1. monoclinic CuAg2C3N3S3 [Cm, #8], biaxial ε_∥ = +1.2%, (001) plane: HSE12s V/N 22.1 Å³ per atom